MgZnO₂ [P3m1], neutral vacancy on the Zn sublattice, 36-atom cell, from the pure elements | MACE-MPA-0 (machine-learned potential) | formation energy: 4.1 eV
Cs2HgO2 [I4/mmm], (110) surface, 9.6 Å film | DFT-LDA (remark: doubtful: it includes the strain energy of another functional's geometry) | specific surface energy: 0.2 J m-2
Al₂Cl₅F [I4/mmm] | vdW-DF-cx (remark: doubtful: it includes the strain energy of another functional's geometry) | mixing energy relative to AlF₃ and AlCl₃ in the Pm3̄m structure: 72.06 meV per atom
TaNb₅N₆ [P6̄2m] | GGA-PBEsol | volume per atom: 10 Å^3/atom